Computed values

When LaCo4B4 (P42/n, #86) is calculated with r2SCAN, the V/N is 11 Å3/atom.
We ran HSE06 on NaBF4 (I-4, #82) and found that its calculated bandgap is 9.4 eV.
When CuRhTe (P4/nmm) is calculated with r²SCAN+rVV10, the magnetization M is 0.0 Bohr magnetons per atom.
When MnThN2 (P3121, #152) is calculated with r2SCAN, the E(lowest non-FM order) − E(FM) is -351 meV per magnetic atom.
When TiP2S6 (Fdd2, #43) is calculated with r2SCAN, the mass density is 2.12 g cm⁻³, the decomposition energy (negative if stable) is -46 meV/atom and the cohesive energy per atom is 3.94 eV/atom.
We ran r2SCAN on YCu3Al4O12 (P-1, #2) (remark: the magnetic order is undecided) and found that its magnetization M is 0.1 Bohr magnetons per atom.
We ran PBE+U on MnF3 (C2/c, #15) and found that its mass density is 3.34 g cm⁻³. Measurements on it find a density of 3.701 g/cm³ (monoclinic, VF3 type, powder, 291 K, X-ray diffraction).
When K2PdPt3O6 (R-3m, #166) is calculated with r²SCAN+rVV10, the ΔEf is -0.9 eV/atom.
We ran r2SCAN on Na3BiO4 (C2/m, #12) and found that its ΔEf is -1.5 eV/atom. Measurements on Na3BiO4 (P2/c) find a formation enthalpy of -288 kcal/mol, or -1.56 eV/atom (298 K).
We ran r²SCAN+U on Cd6FeO8 (I4/mmm, #139) and found that its V/N is 13 Å3/atom.
We ran r²SCAN+U on K2FeIO6 (Fm-3m, #225) and found that its calculated bandgap is 1.3 eV.
When Pm2Zn6Si3 (P-62m, #189) is calculated with r2SCAN, the ΔEf is -0.5 eV/atom.